Computed values

According to HSE06, LuCu₂ (Imma, no. 74) (remark: not checked against measurements) has a (ρ₀λ)_a, constant mean free path of 8.02 ×10⁻¹⁶ Ω m², a ρλ along the b axis at constant λ of 14.2 ×10⁻¹⁶ Ω m², a (ρ₀λ)_c, constant mean free path of 14.8 ×10⁻¹⁶ Ω m² and an orientation-averaged ρ₀λ figure of merit in the constant-mean-free-path approximation of 11.4 ×10⁻¹⁶ Ω m².